Computed values

When a (10-10) surface slab of YNb2B6 (~14 Å thick ({11-20} of the parent hexagonal lattice), outermost Nb replaced by V) is calculated with HSE06 hybrid DFT, the DOS near E_F (about ±0.2 eV) is 0.189 states/eV per atom.
When CaIrO3 (space group R-3) is calculated with DFT (PBEsol), the DOS near E_F (about ±0.2 eV) is 0.677 states/eV per atom, the spin polarization near E_F is -16.87 % and the maximum atom-resolved spin moment is 0.327 μB.
We ran r2SCAN meta-GGA on a (001) surface slab of BaCaSn (≈10 Å thick, Ba → Pd substitution at the outermost Ba sites) and found that its DOS near E_F (about ±0.2 eV) is 0.489 states/eV per atom.
When Rh2Ga2Ge (space group P-3m1) is calculated with N12, the DOS near E_F (about ±0.2 eV) is 0.534 states/eV per atom.
When AuCuIn (space group I4/mmm) is calculated with HSE06 hybrid DFT, the DOS near E_F (about ±0.2 eV) is 0.271 states/eV per atom.
When the (101) surface of Nb2Cu (space group I4/mcm) (9.5 Å slab) is calculated with r2SCAN+SOC, the DOS near E_F (about ±0.2 eV) is 1.077 states/eV per atom.
We ran DFT (PBEsol) on the (110) surface of EuIn4 (space group C2/m) (8.8 Å slab) (remark: doubtful) and found that its DOS near E_F (about ±0.2 eV) is 0.804 states/eV per atom.
We ran HSE12s on the (110) surface of Sr5MgIn4 (space group P4/mmm) (11.4 Å film) (remark: doubtful) and found that its DOS near E_F (about ±0.2 eV) is 0.582 states/eV per atom.
When the (100) surface of WMo (space group P4/nmm) (11.1 Å slab) is calculated with HSE06 hybrid DFT (remark: doubtful), the DOS near E_F (about ±0.2 eV) is 0.541 states/eV per atom.
When the (101) surface of VPt (space group P4/mmm) (11.0 Å slab) is calculated with r2SCAN meta-GGA, the DOS near E_F (about ±0.2 eV) is 0.901 states/eV per atom.
When the (100) surface of TiPt8 (space group I4/mmm) (12.4 Å film) is calculated with DFT (PBEsol) (remark: doubtful), the DOS near E_F (about ±0.2 eV) is 1.102 states/eV per atom.
When the (010) surface of Ca2Zn3In (space group Cm) (9.1 Å slab) is calculated with optPBE-vdW, the DOS near E_F (about ±0.2 eV) is 0.674 states/eV per atom.
We ran DFT-LDA on the (110) surface of Sc5Ru4Au (space group P4/mmm) (4.5 Å slab) (remark: doubtful) and found that its DOS near E_F (about ±0.2 eV) is 0.665 states/eV per atom.
When the (110) surface of PdZn5 (space group Amm2) (4.6 Å slab) is calculated with rev-vdW-DF2 (remark: doubtful), the DOS near E_F (about ±0.2 eV) is 0.364 states/eV per atom.
When the (100) surface of Ag3SiTe4 (space group I-42m) (15.4 Å slab) is calculated with DFT (PBEsol), the DOS near E_F (about ±0.2 eV) is 0.438 states/eV per atom.
We ran HSE12+SOC on a (100) surface slab of SrMgAg (film thickness ~9 Å, plane indexed on the ordered lattice, Cu replacing the outermost Ag atoms) and found that its DOS near E_F (about ±0.2 eV) is 0.411 states/eV per atom.
When PdIn (space group C2/m) is calculated with r2SCAN meta-GGA, the DOS near E_F (about ±0.2 eV) is 0.348 states/eV per atom.
When the (110) surface of MgSc4Al5 (space group P4/mmm) (6.7 Å film) is calculated with DFT-LDA, the DOS near E_F (about ±0.2 eV) is 0.823 states/eV per atom.
We ran DFT (PBEsol) on a (001) surface slab of IrPt (≈8 Å thick, Ir → Ni substitution at the outermost Ir sites) and found that its DOS near E_F (about ±0.2 eV) is 1.585 states/eV per atom.
We ran r2SCAN+D3(BJ)-ATM on the (10-10) surface of ScV2B6 (space group P6/mmm) (4.5 Å slab) and found that its DOS near E_F (about ±0.2 eV) is 0.528 states/eV per atom.
We ran r2SCAN meta-GGA on the (10-10) surface of La2Ir (space group P-3m1) (10.9 Å film) and found that its DOS near E_F (about ±0.2 eV) is 0.964 states/eV per atom.
We ran HSE06 hybrid DFT on the (0001) surface of TiZn3 (space group P63/mmc) (4.3 Å slab) and found that its DOS near E_F (about ±0.2 eV) is 0.452 states/eV per atom.
We ran DFT (PBEsol) on the (11-20) surface of Ti4GaC2Se (space group P-6m2) (6.3 Å film) and found that its DOS near E_F (about ±0.2 eV) is 0.609 states/eV per atom.
When the (010) surface of Cu2GeS3 (space group Imm2) (16.5 Å film) is calculated with DFT (PBEsol), the DOS near E_F (about ±0.2 eV) is 0.080 states/eV per atom.
We ran HSE06 hybrid DFT on the (100) surface of MgCoB (space group P4/nmm) (10.5 Å slab) and found that its DOS near E_F (about ±0.2 eV) is 0.166 states/eV per atom.
When Ba2TaS2Se2 (space group I4/mmm) is calculated with rev-vdW-DF2, the DOS near E_F (about ±0.2 eV) is 0.488 states/eV per atom.
When the (001) surface of Ca3In3Sn2 (space group Cmcm) (16.3 Å slab) is calculated with HISS, the DOS near E_F (about ±0.2 eV) is 0.360 states/eV per atom.
When the (110) surface of Nb3Au2 (space group I4/mmm) (7.2 Å slab) is calculated with HSE06 hybrid DFT, the DOS near E_F (about ±0.2 eV) is 0.539 states/eV per atom.
When the (110) surface of half-Heusler HfRuSb (4.4 Å slab) is calculated with HISS, the DOS near E_F (about ±0.2 eV) is 0.616 states/eV per atom.
When the (100) surface of Au3Al2 (space group Pnma) (11.9 Å slab) is calculated with HSEsol, the DOS near E_F (about ±0.2 eV) is 0.280 states/eV per atom.
When AgSn (space group I4/m) is calculated with HSE06 hybrid DFT, the DOS near E_F (about ±0.2 eV) is 0.316 states/eV per atom.
When a free-standing 2D crystal of VSnSe4 (space group C2/m) (2 layers thick) is calculated with r2SCAN meta-GGA, the DOS near E_F (about ±0.2 eV) is 0.344 states/eV per atom, the spin polarization near E_F is 71.30 % and the maximum atom-resolved spin moment is 1.373 μB.